BiSSbTe2, freestanding sheet
functional: GGA-PBEsol
calculated minimum direct band gap: 1.078 eV

CoAl (cobalt aluminide) in R-3m, no. 166, (0001) plane strained biaxially by +2%, remaining dimensions unchanged
functional: LDA (VWN)
calculated band gap E_g: 0.0 eV
lab value: unstrained CoAl (Pm-3m): band gap = 0 eV (metallic, no gap)

SeTeZn2 in R-3m, no. 166
functional: MACE-MPA-0 (machine-learned potential)
B_0: 59 GPa

SbSCl (antimony sulfochloride) in Pnma, no. 62
functional: HSE06@PBE
calculated minimum direct band gap: 2.457 eV

face-centered cubic aluminum
functional: rev-vdW-DF2
B_0: 73 GPa
lab value: bulk modulus = 72.2 GPa (fcc, 298 K)

C2TaZr in Pmmm, no. 47
functional: r²SCAN
DOS near E_F (about ±0.2 eV): 0.404 states/eV per atom

WReO6 in P4/mmm, +2% uniaxial strain along [001]
functional: AM05
atomic volume: 14 Å³/atom

AgAl2Be2Ni in Pm, no. 6, pressure: 12 GPa
functional: r²SCAN
DOS near E_F (about ±0.4 eV): 0.280 states/eV per atom

ZrCl4 (zirconium tetrachloride) in P2/c, no. 13
functional: HSE06@PBE
calculated minimum direct band gap: 5.198 eV

BiO6Sr2Ta in Pmm2, no. 25
functional: rev-vdW-DF2
enthalpy of formation: -2.6 eV atom⁻¹

GeO4Sn in Cmmm, no. 65
functional: PET-OMat-S+D3(BJ) (machine-learned potential)
Hill-averaged shear modulus G_H: 94.33 GPa
Young's modulus (Voigt–Reuss–Hill average): 244.0 GPa
isotropic Poisson ratio (VRH): 0.293
v_L (polycrystal): 7.082 km/s
transverse elastic wave velocity in the polycrystal: 3.829 km/s
elastic Debye temperature θ_D: 572.4 K

C2Hf5N3 in C2/m, no. 12, ε_biax = -1.5% in the (001) plane
functional: MACE-MPA-0 (machine-learned potential)
atomic volume: 12 Å³/atom

antiperovskite Mn3NPd in Pm-3m, no. 221
functional: GGA-PBE
remark: not the ground state
magnetic moment per atom: 1.8 μ_B/atom

Al2As4Ga3N in R3m, no. 160
functional: MACE-MPA-0 (machine-learned potential)
enthalpy of formation: -0.3 eV atom⁻¹

Ga4SSe2Te, freestanding sheet
functional: WC
CBM effective mass: 0.19 m_e

MnPSe3 (manganese phosphorus triselenide), freestanding sheet
functional: GGA-PBE
remark: not the ground state
magnetic moment per atom: 1.0 μ_B/atom